DFT results

We ran r²SCAN+rVV10 on rescaled r²SCAN geometries on the V_Co–C complex in cubic cobalt aluminide (CoAl) in Pm-3m, No. 221 (C coordinated by 1 Co and 4 Al, vacancy formation energy included, C referenced to diamond and removed Co to elemental Co) (remark: not checked against measurements; run without spin, though r2SCAN would give the crystal moments) and found that its solution energy without ZPE correction is 4.44 eV.
When the initial uptake of MoO2Cl2 after the inhibitor (dimethylamino)trimethylsilane (100 Pa; a layer with a one-molecule gap in each cell wherever it stays) on bare Cu(111) as against amorphous HfO2 with 6.7 × 10¹⁴ OH/cm² (at 10 Pa precursor) is calculated with transition-state theory on r²SCAN+rVV10 (no better than guessing on published processes) (remark: this method missed its lab check on sticking probabilities; first steps on ideal surfaces, not a film's selectivity; one patch of a glass that a learned potential made; this approach missed its lab check on selectivity), the decadic logarithm of the uptake rate ratio r(Cu(111))/r(HfO2) at 250 °C is -0.1.
We ran PBE0-D3(BJ)//ωB97X-D3(BJ) on the gas-phase DEA reaction LaCl2I + e⁻ → LaClI⁻ + Cl (remark: not checked against measurements) and found that its 0 K thermochemical threshold energy is 4.02 eV.
We ran r²SCAN+rVV10 on a free-standing (001) film of 6 cation layers cut from polar orthorhombic (Pca21) HfO2 (polar axis c, 1×2 cell, with 2 × (OH⁻ added on the positive face and H⁺ added on the negative face), doped with 1 Ca for Hf and 1 O vacancy per 52 Å² cell, dopants in the middle layers) (remark: not checked against measurements) and found that its effective coordination number averaged over Ca sites is 5.6, its mean Ca bond distance is 2.283 Å, its mean QTAIM charge of Ca is 1.58 e, its closest Ca-to-O-vacancy distance is 1.98 Å and its avg. bond-vector change (far from dopants) is 0.10 Å.
We ran RPBE//rev-vdW-DF2 on the loss of one F atom from adsorbed SiHF to the Ir(111) surface, leaving SiH* and F* (remark: not checked against measurements) and found that its reaction energy for separately adsorbed reactants and products is 1.18 eV.
When the elementary step RhCl(CO)2* + Si* → Rh(CO)2* + SiCl* on Rh(111) is calculated with harmonic transition-state theory on optB88-vdW//rev-vdW-DF2 (remark: the same calculation in rev-vdW-DF2 missed its lab check on barriers), the log₁₀(k_1/s⁻¹), forward step, per site with θ = 1 for each adsorbed reactant, T = 200 °C is 8.4, the log₁₀(k_1/s⁻¹), forward step, per site with θ = 1 for each adsorbed reactant, T = 300 °C is 9.1, the log₁₀(k_1/s⁻¹), forward step, per site with θ = 1 for each adsorbed reactant, T = 400 °C is 9.7 and the base-10 logarithm of the per-site reverse rate constant in s⁻¹ at 300 °C and unit coverages is 7.0.
When the gas-phase ligand exchange Rh(Me-amd)(CO)2 + BH3 → RhH(CO)2 + BH2N(C(CH3)(NCH3))(CH3) (Me-amd: N,N'-dimethylacetamidinate) is calculated with PBE0-D3(BJ)//ωB97X-D3(BJ) (remark: not checked against measurements), the relative enthalpy ΔH of the singlet TS in step 2 of 2 at 298 K (separated reactants as zero) is -121.5 kJ mol⁻¹.
When the gas-phase reaction BMe2I → BMe2 + I is calculated with a collision-limit estimate on CCSD(T)//PBE0-D3(BJ) (remark: not checked against measurements), the upper limit of log10 k∞ (k∞ in s⁻¹) at 200 °C is -22.9, the upper limit of log10 k∞ (k∞ in s⁻¹) at 300 °C is -16.0 and the upper limit of log10 k∞ (k∞ in s⁻¹) at 400 °C is -11.1.
When tetragonal ditantalum silicide (Ta2Si) in I4/mcm, No. 140 (r2SCAN-relaxed structure) is calculated with r²SCAN + Boltzmann transport with a constant mean free path (remark: this method missed its lab check; the bands' parts of the mean Hall coefficient nearly cancel, so unequal scattering could change even its sign), the apparent Hall density at T = 295 K based on the magnitude of the average R_H is 2.32 ×10²² cm⁻³ and the Hall mobility at 295 K normalized to a 1 nm mean free path is 1.62 cm² V⁻¹ s⁻¹.
When a silver substitutional on gallium in monoclinic IGZO (InGaZnO4) in P2/m, No. 10 (Ga and Zn ordered in rows, charge -1, spin 1/2, about Cs symmetry, nucleus: Ag with 5 O at 2.09 to 2.23 Å, part of the defect and with the most spin) is calculated with r²SCAN on HSE06 geometries, the Voronoi spin population of the atom is 0.449 electrons.
We ran PBEsol ΔSCF on r²SCAN+rVV10 geometries on a surface Ru atom (bonded to 9 Ru, and to Cl of the adsorbate; 1.2 Å below the adsorbate-free surface's top heavy atom; one of 3 alike) beside reacted GeCl4 (split into Cl2Ge (on O and Ru) and 2 × Cl (on Ru)) on Ru(0001), with a quarter layer of O in hcp hollows (2×2) (coverage 0.99 per nm²) (remark: its lab check passed, but had no case like this; other products may be lower) and found that its Ru 3d5/2 XPS peak position on a Fermi-referenced binding-energy scale calibrated with one measured line is 279.72 eV and its XPS chemical shift of Ru 3d5/2 from the substrate component is -0.27 eV.
We ran DD-r²SCAN on a complex of an oxygen monovacancy and a scandium monovacancy in cubic scandia in Ia-3, No. 206 (ground-state structure at each charge state q) (remark: its two charges lie on unlike sites or axes; not checked against measurements) and found that its ε(-2/-1) − E_v is 5.14 eV, its dε(-1/-2)/dP, referenced to the VBM is 9 meV/GPa and its pressure derivative of the (-1/-2) level depth below the conduction-band minimum is 0 meV/GPa.
When a complex of a boron substitutional on silicon and a carbon substitutional on oxygen in α-quartz silicon dioxide (charge +1, C1 symmetry, local vibrational mode: the 2nd highest of 4) is calculated with DFT (r2SCAN) (remark: its lab check passed, but had no case like this), the harmonic vibrational frequency is 1465 cm⁻¹ and the harmonic vibrational frequency with the defect's ¹¹B replaced by ¹⁰B is 1512 cm⁻¹.
We ran r²SCAN-D4//ωB97X-D3(BJ) on the gas-phase electron-impact dissociative ionization Si(SH)2 + e⁻ → SH⁺ + Si(SH) + 2e⁻ (remark: not checked against measurements) and found that its 0 K thermochemical threshold energy is 13.85 eV.
When the isolated neutral Sc–Sr diatomic system (state: lowest found, ratio: interaction energy / unscreened nuclear repulsion energy) is calculated with scalar-relativistic r²SCAN (remark: not checked against measurements), the screening function χ at an internuclear separation of 2 Å is 0.000520, the screening function χ at an internuclear separation of 2.2 Å is 0.000273, the screening function χ at an internuclear separation of 2.4 Å is 0.000132, the screening function χ at an internuclear separation of 2.6 Å is 2.3e-05, the screening function χ at an internuclear separation of 2.8 Å is -7.56e-05 and the screening function χ at an internuclear separation of 3 Å is -0.000133.
We ran rev-vdW-DF2 on Ir(CH2CHCH2)(CO)3(a) → Ir(CO)3(a) + CH2CHCH2(a), IrAl(110), Al/Ir termination (remark: this method puts whole depositions too far uphill) and found that its reaction energy for separately adsorbed reactants and products is -0.46 eV.